Simulation summary

crystal & symmetry & system & method & remark & result \\
\hline
Cd$_5$Si$_2$As$_6$ & P2$_1$2$_1$2$_1$ & (012) surface & r²SCAN+rVV10 & perhaps lowered by a distortion & γ$_{surf}$ 0.54 J/m^2 \\
Zr$_5$BC$_4$ & I4/m & - & r²SCAN & - & intrinsic resistivity at 300 K 11.5 uOhm cm \\